Computed values

Y4SiSe3 in I4/mmm, (100) surface, 8.6 Å film by HSE06 => electron work function 2.79 eV
CaZn2GaAl(100) surface in I-4m2, 4.1 Å thick layer by r2SCAN => electron work function 3.63 eV
TaNb2Ru5(100) surface in Pbam, 5.4 Å thick layer by r²SCAN+SOC (remark: doubtful: it includes the strain energy of another functional's geometry) => surface energy γ 2.94 J/m^2
Hf6C3N2O(100) surface in C2/m, 13.7 Å thick layer by LDA => electron work function 2.95 eV
Sc5SeS5 in C2/m, (100) surface, 10.9 Å film by HSE06 => density of states N(E) averaged over approximately EF ± 0.2 eV 0.181 states/eV per atom
CaV2O5 in P2_1/m, cobalt-on-calcium substitution (Co_Ca), 1 out of 4 by DD-r²SCANH => computed largest spacing between adjacent energy levels near the Fermi level 2.789 eV, computed gap between the highest occupied and lowest unoccupied levels 2.789 eV, total spin moment per cell 3 μB, largest atomic spin magnetic moment 2.678 μB
Ga4Ge2SeS in I-4 by optB88-vdW => average volume per atom 24.6 A^3/atom
InAlPSb in Cc by HISS+SOC => computed direct band gap 1.908 eV
Rh2Au3Zn4 in P-3m1 by PET-OMat-S (machine-learned potential) (remark: without LO-TO splitting) => maximum zone-center phonon frequency (no LO-TO splitting) 190 cm^-1
YScMn2CSi2(010) surface in Cm, 9.2 Å thick layer by optB88-vdW => magnetization M 0.38 Bohr magnetons per atom
AgSe3I in Pmna, bromine-on-selenium substitution (Br_Se) (3-fold site), 1 out of 24 by r2SCAN => total spin moment per cell 1 μB, largest atomic spin magnetic moment 0.375 μB
MoRh2 in Pnma, (001) surface, 16.4 Å film by PBEsol => electron work function 4.36 eV
PdGeS2Se in C2/m, oxygen-on-sulfur substitution (O_S) (2-fold site), 1 out of 12 by r²SCAN+rVV10 => energy of substitution -1.30 eV
Sr8BiSb5 in I-4, neutral antimony-site vacancy (V_Sb) (site 2 of 2), 28-atom supercell, elemental reference states by vdW-DF3-opt1 (remark: doubtful: it includes the strain energy of another functional's geometry) => defect formation enthalpy ΔHf 0.94 eV
BaMg2Ge2 in I4/mmm, lead-on-magnesium substitution (Pb_Mg), 1 out of 10 by optB88-vdW => density of states N(E) averaged over approximately EF ± 0.4 eV 0.406 states/eV per atom
β-YF3-type gadolinium fluoride(010) surface, 3.5 Å thick layer by PBEsol => EA 4.43 eV
Sc2Nb3Ge3 in Amm2, arsenic-on-germanium substitution (As_Ge) (site 2 of 4), 1 out of 12 by r²SCAN+rVV10 (remark: doubtful: it includes the strain energy of another functional's geometry) => energy of substitution -0.50 eV
PtPd3Bi8 in R-3, neutral native bismuth interstitial (Bi_i), 24-atom supercell, elemental reference states by HSE06 (remark: doubtful: it includes the strain energy of another functional's geometry) => defect formation enthalpy ΔHf 1.98 eV
NbMoO4 in I-4m2, neutral molybdenum-site vacancy (V_Mo), 30-atom supercell, elemental reference states by PET-MAD-S 1.6 (machine-learned potential) => defect formation enthalpy ΔHf 1.06 eV
Cd2In2O5(11-20) surface in R3m, 3.5 Å thick layer by HSEsol+SOC => EA 4.43 eV
β-zirconium monosilicide, gold-on-silicon substitution (Au_Si), 1 out of 12 by HSE06 => density of states N(E) averaged over approximately EF ± 0.4 eV 0.321 states/eV per atom
W4STe7 in P3m1, antimony-on-tellurium substitution (Sb_Te) (site 1 of 7), 1 out of 28 by r2SCAN (remark: doubtful: it includes the strain energy of another functional's geometry) => energy of substitution 1.29 eV
Ba2Cu3Se2O2(100) surface in I4/mmm, 4.0 Å thick layer by r2SCAN (remark: doubtful) => density of states N(E) averaged over approximately EF ± 0.2 eV 0.426 states/eV per atom
YIr4Ga6(001) surface in I-42m, 4.6 Å thick layer by LDA => density of states N(E) averaged over approximately EF ± 0.2 eV 0.703 states/eV per atom